First-principles data

tetragonal Zr₃CaN₄ (space group No. 139)
functional: r2SCAN+rVV10
mass per unit volume: 6.22 g/cm3
ΔE vs. competing phases: 47 meV per atom
cohesive energy Ec: 6.81 eV atom⁻¹
total DOS at the Fermi energy: 0.25 per eV per atom

cubic SnCo₁₀B₃ (space group No. 225)
functional: r²SCAN
mass per unit volume: 8.59 g/cm3
ΔE vs. competing phases: 81 meV per atom
cohesive energy Ec: 4.98 eV atom⁻¹
total DOS at the Fermi energy: 0.95 per eV per atom

monoclinic ordered AgGaSe₀.₅S₁.₅ (space group No. 5)
functional: r²SCAN
mass per unit volume: 4.94 g/cm3
ΔE vs. competing phases: 3 meV per atom
cohesive energy Ec: 3.45 eV atom⁻¹

orthorhombic Cs₂Te₂ (space group No. 55)
functional: r²SCAN
mass per unit volume: 4.71 g/cm3
ΔE vs. competing phases: -33 meV per atom
cohesive energy Ec: 2.56 eV atom⁻¹